First-principles data

compound, case, functional, remark, result
reaction Co(tmeda)Cl* + Al(CH3)2Cl2* → Co(tmeda)(CH3)Cl* + Al(CH3)Cl2* on Al/Co-terminated CoAl(110), tmeda: tetramethylethylenediamine, rev-vdW-DF2, this method puts whole depositions too far uphill; a bond is so stretched that an adsorbate may be little more than its pieces; a pose with a barely broken bond is lower, reaction energy (each species adsorbed separately) 0.71 eV
Zn in place of one Nb atom 3.3 Å below the Si-terminated NbSi2(10-12) surface, -, rev-vdW-DF2, this method missed its lab check on pure metals, "substitution energy (Zn taken from solid Zn, Nb returned to solid Nb) 3.13 eV; segregation energy (from the like site 4.1 Å deep, negative if this site is favored) -0.48 eV"
amorphous MgSiO3, "reaction Si-O + NH3 → Si-NH2 + H-O of one molecule with one Si-O bond, at the bond with the lowest transition state found", r²SCAN on r²SCAN+rVV10 geometries, "barely checked against measurements; a learned potential made the glass; probably about 0.2 eV too low, to judge by coupled cluster on molecules; the search is unsure in glasses with a metal; the attacked bond doesn't fully break; a higher saddle may lie on the way; includes the molecule's move from another atom, where it may react more easily", activation barrier (from the molecule's lowest state beside the bond) 1.48 eV
amorphous In-Zn-O with In:Zn = 2:1, "O atom (bonded to 4 In; 3.54 Å from the defect) at an O vacancy (charge 0; the missing O was bonded to 3 In; nearest metals In at 1.6 Å, In at 2.0 Å, In at 2.3 Å, In at 3.6 Å and In at 3.6 Å)", HSE06 on r²SCAN geometries, such values missed their lab check; a learned potential made the glass; it may ionize in a larger cell, quadrupole coupling C_Q of ¹⁷O -2.23 MHz
gaseous In(SiCl3)Cl2, name: dichloro(trichlorosilyl)indium, B2GP-PLYP-D3(BJ)//ωB97X-D3(BJ), not checked against measurements, vertical ionization energy 10.31 eV; adiabatic ionization energy 9.56 eV; vertical electron affinity 1.06 eV; adiabatic electron affinity 2.37 eV; anion vertical detachment energy 3.39 eV
hydroxyl-terminated hexagonal La2O3(0001) with a surface OH density of 10.0 nm⁻², "S atom (in C2H5S; bonded to C, and to 2 La of the surface; accepting an H bond from O) of the adsorbed product of the step OH* + EtSH → SEt* + H2O, coverage 0.83 per nm²", r²SCAN ΔSCF on r²SCAN+rVV10 geometries, "not checked against measurements; one of several forms of this termination; the surface is metastable, as it has a lower form; the product may have lower forms", initial-state part of the S 2p3/2 shift (relative to S bonded to H and C in gaseous EtSH) -2.10 eV
hafnon (hafnium orthosilicate), "interstitial hydrogen, charge 0, spin 1/2, about C2 symmetry, nucleus: Hf with 8 O at 2.11 to 2.29 Å, 2.87 Å from the atom with the most spin, mean of 2 alike", r²SCAN on HSE06 geometries, this charge is never the stable one, net spin on the atom (in its Voronoi cell) -0.002 electrons
exchange reaction RuOF4(g) + BH3(g) → RuH(O)F3(g) + BH2F(g), -, PW6B95-D3(BJ)//ωB97X-D3(BJ), "not checked against measurements; a species has a lower, rearranged form", reaction enthalpy at 298 K -188.1 kJ/mol
PH3 on Al-terminated RuAl(100), -, detailed balance with unit sticking on optB88-vdW//rev-vdW-DF2, the same calculation in rev-vdW-DF2 missed its lab check on binding energies, log10 of the desorption rate constant in s⁻¹ (200 °C) 10.1; log10 of the desorption rate constant in s⁻¹ (300 °C) 11.3; log10 of the desorption rate constant in s⁻¹ (400 °C) 12.1
"Sc-doped ZnO (P63mc, 2.78% of Zn sites substituted, 1.2×10²¹ cm⁻³)", "periodic array of neutral dopants, at the undoped r2SCAN lattice", r2SCAN, not checked against measurements, change from spin-orbit coupling in the Fermi level's depth in the band (undoped host with as many electrons in rigid bands) 0.001 eV
"SiCl3N(CH3)2* ⟶ SiCl2N(CH3)2* + Cl* at the Si-terminated (011) facet of RhSi (MnP structure type, lattice constants b < a < c)", -, harmonic transition-state theory on optB88-vdW//rev-vdW-DF2, the same calculation in rev-vdW-DF2 missed its lab check on barriers, "log10 of the forward rate constant in s⁻¹ (200 °C) 7.2; log10 of the forward rate constant in s⁻¹ (300 °C) 8.1; log10 of the forward rate constant in s⁻¹ (400 °C) 8.7; log10 of the backward rate constant in s⁻¹ (300 °C, per site at unit coverages) -5.5; log10 of the reaction probability per collision from the gas (300 °C) -1.3"
TS for gas-phase activation of HCl by PtCl2(CO) via oxidative addition to form PtHCl3(CO), singlet path, ωB97X-D3(BJ), -, Cl-H distance (breaking bond) 1.84 Å; Cl-H Mayer bond order (breaking bond) 0.28; Pt-Cl distance (forming bond) 2.33 Å; Pt-Cl Mayer bond order (forming bond) 0.70; Pt-H distance (forming bond) 1.56 Å; Pt-H Mayer bond order (forming bond) 0.70